First-principles data

α-cristobalite SiO2(101) with 4.9 Q³ silanols/nm², V atom (in C9H22O4V; bonded to 4 O, and to O of the surface) of the adsorbed product of the step O-H* + VO(OiPr)3 → O-V(OH)(OiPr)3*, at a coverage of 0.61/nm²
functional: r²SCAN ΔSCF on r²SCAN+rVV10 geometries
remark: not checked against measurements; the product may have lower forms; less sure for a transition metal in a compound
core-level V 2p3/2 binding-energy shift (relative to V bonded to 4 O in gaseous VO(OiPr)3): 0.90 eV
initial-state part of the V 2p3/2 shift (relative to V bonded to 4 O in gaseous VO(OiPr)3): 2.17 eV
final-state (screening) part of the V 2p3/2 shift (relative to V bonded to 4 O in gaseous VO(OiPr)3): -1.27 eV